First-principles data

r2SCAN+U run on Ba₂NpO₆Sc (Fm3̄m) finished: Ba-site Vzz = 0.59 ×10²¹ V/m², ηQ(Ba) = 0.00, magnitude of the Ba quadrupole coupling constant = 3.36 MHz, highest nuclear quadrupole resonance frequency of barium = 1.68 MHz, Sc-site Vzz = 0.153 ×10²¹ V/m², ηQ(Sc) = 0.00
r²SCAN run on Fe₆IrNi (Cmmm) finished: unscreened intraband plasma energy = 4.90 eV, smallest principal Drude plasma energy ħω_p = 4.59 eV, lowest plasmon excitation energy = 15.37 eV, localized surface plasmon resonance quality factor −ε1/ε2 at 633 nm = 0.11, percentage of solar radiation absorbed by an opaque slab = 37 %, T_vis of a 10 nm film = 22 %
r²SCAN run on Ba₄Cu₃Zn (Pmm2) finished: elastic constant C44 = 8.8 GPa, elastic constant C55 = 7.9 GPa, elastic constant C66 = 11.5 GPa
r2SCAN+rVV10 run on C₉H₁₉O₄PSi (P2₁) finished: minimum hydrogen–oxygen bond distance d_min = 0.99 angstrom, minimum hydrogen–carbon bond distance d_min = 1.09 angstrom, minimum C–C interatomic distance = 1.22 angstrom, minimum carbon–oxygen bond distance d_min = 1.42 angstrom, minimum phosphorus–oxygen bond distance d_min = 1.48 angstrom, minimum silicon–carbon bond distance d_min = 1.84 angstrom